According to r²SCAN+rVV10, melt-quenched amorphous 46ZnO–29GeO2–25SnO2 (mol%) (remark: a learned potential made the glass) has a mean Born effective charge of germanium of 3.46 e, a mean Born effective charge of oxygen of -1.96 e, a mean Born effective charge of tin of 4.02 e and a mean Born effective charge of zinc of 2.19 e.

According to r²SCAN+rVV10, melt-quenched amorphous Sb49Te32S19 (remark: a learned potential made the glass) has a mean Born effective charge of sulfur of -2.79 e, a mean Born effective charge of antimony of 2.73 e and a mean Born effective charge of tellurium of -2.51 e.

According to r²SCAN+rVV10, melt-quenched amorphous 28Ga2O3–40GeO2–26.7WO3–5.3In2O3 (mol%) (remark: a learned potential made the glass) has a mean Born effective charge of gallium of 3.09 e, a mean Born effective charge of germanium of 3.38 e, a mean Born effective charge of indium of 3.34 e, a mean Born effective charge of oxygen of -1.79 e and a mean Born effective charge of tungsten of 4.63 e.

At the r²SCAN+rVV10 level, melt-quenched amorphous 73.4HfO2–12.7Nb2O5–7.6Y2O3–6.3La2O3 (mol%) (remark: a learned potential made the glass) shows a mean Born effective charge of hafnium of 5.04 e, a mean Born effective charge of lanthanum of 4.39 e, a mean Born effective charge of niobium of 5.66 e, a mean Born effective charge of oxygen of -2.49 e and a mean Born effective charge of yttrium of 4.02 e.

At the r²SCAN+rVV10 level, melt-quenched amorphous 75.8TiO2–24.2Al2O3 (mol%) (remark: a learned potential made the glass) shows a mean Born effective charge of aluminum of 3.26 e, a mean Born effective charge of oxygen of -2.36 e and a mean Born effective charge of titanium of 4.89 e.

According to r²SCAN+rVV10, amorphous In84Sn16 oxide (remark: a learned potential made the glass) has a mean Born effective charge of indium of 3.29 e, a mean Born effective charge of oxygen of -2.16 e and a mean Born effective charge of tin of 4.02 e.

According to r²SCAN+rVV10, melt-quenched amorphous Ge13Se57S30 (remark: a learned potential made the glass) has a mean Born effective charge of germanium of 2.42 e, a mean Born effective charge of sulfur of -0.68 e and a mean Born effective charge of selenium of -0.19 e.

At the r²SCAN+rVV10 level, melt-quenched amorphous Ge24Si16Sb15Te45 (remark: a learned potential made the glass) shows a mean Born effective charge of germanium of 1.41 e, a mean Born effective charge of antimony of 1.35 e, a mean Born effective charge of silicon of 1.09 e and a mean Born effective charge of tellurium of -1.63 e.

According to r²SCAN+rVV10, melt-quenched amorphous Al0.52Hf0.38Si0.1O0.696N0.696 (remark: a learned potential made the glass) has a mean Born effective charge of aluminum of 2.84 e, a mean Born effective charge of hafnium of 4.58 e, a mean Born effective charge of nitrogen of -2.76 e, a mean Born effective charge of oxygen of -2.31 e and a mean Born effective charge of silicon of 3.21 e.

According to r²SCAN+rVV10, melt-quenched amorphous Ge22In13Se65 (remark: a learned potential made the glass) has a mean Born effective charge of germanium of 2.49 e, a mean Born effective charge of indium of 2.89 e and a mean Born effective charge of selenium of -1.42 e.

According to r²SCAN+rVV10, melt-quenched amorphous 34SiO2–7TiO2–59TeO2 (mol%) (remark: a learned potential made the glass) has a mean Born effective charge of oxygen of -2.03 e, a mean Born effective charge of silicon of 3.74 e, a mean Born effective charge of tellurium of 4.19 e and a mean Born effective charge of titanium of 4.67 e.

According to r²SCAN+rVV10, melt-quenched amorphous 52.6HfO2–16.4La2O3–15.1Ta2O5–15.8SrO (mol%) (remark: a learned potential made the glass) has a mean Born effective charge of hafnium of 4.86 e, a mean Born effective charge of lanthanum of 4.26 e, a mean Born effective charge of oxygen of -2.43 e, a mean Born effective charge of strontium of 2.62 e and a mean Born effective charge of tantalum of 5.34 e.

At the r²SCAN+rVV10 level, melt-quenched amorphous 58.2ZnO–22.7Ga2O3–19.1In2O3 (mol%) (remark: a learned potential made the glass) shows a mean Born effective charge of gallium of 2.84 e, a mean Born effective charge of indium of 3.20 e, a mean Born effective charge of oxygen of -2.05 e and a mean Born effective charge of zinc of 2.13 e.

According to r²SCAN+rVV10, melt-quenched amorphous 58Ta2O5–42Ga2O3 (mol%) (remark: a learned potential made the glass) has a mean Born effective charge of gallium of 3.26 e, a mean Born effective charge of oxygen of -2.25 e and a mean Born effective charge of tantalum of 5.75 e.

At the r²SCAN+rVV10 level, amorphous Si51B25Zn24 oxide (remark: a learned potential made the glass; the cells have voids) shows a mean Born effective charge of boron of 2.20 e, a mean Born effective charge of oxygen of -1.63 e, a mean Born effective charge of silicon of 3.24 e and a mean Born effective charge of zinc of 1.96 e.

At the r²SCAN+rVV10 level, melt-quenched amorphous B60N40 (2.316 g/cc) (remark: a learned potential made the glass) shows a mean Born effective charge of boron of 1.49 e and a mean Born effective charge of nitrogen of -2.24 e.